Calculated properties

DFT (r2SCAN) gives Rh<sub>3</sub>LuB<sub>2</sub> (space group P6/mmm) (remark: not checked against measurements) a total EPC strength λ of 0.883, a transport electron-phonon coupling constant λ<sub>tr</sub> along a of 0.765, a transport electron-phonon coupling constant λ<sub>tr</sub> along c of 1.10 and an ω<sub>log</sub> of 11.1 meV. DFT (r2SCAN) predicts that L12 TaRh3 (space group Pm-3m) (remark: not checked against measurements) has a total EPC strength λ of 0.237, a transport electron-phonon coupling constant λ<sub>tr</sub> of 0.239 and an ω<sub>log</sub> of 20.8 meV. DFT-PBEsol predicts that B1 HfN (remark: not checked against measurements) has a total EPC strength λ of 0.710, a transport electron-phonon coupling constant λ<sub>tr</sub> of 0.940 and an ω<sub>log</sub> of 25.6 meV. DFT-PBEsol predicts that InTi<sub>2</sub>C MAX phase (remark: not checked against measurements) has a total EPC strength λ of 0.125, a transport electron-phonon coupling constant λ<sub>tr</sub> along a of 0.144, a transport electron-phonon coupling constant λ<sub>tr</sub> along c of 0.133 and an ω<sub>log</sub> of 30.6 meV.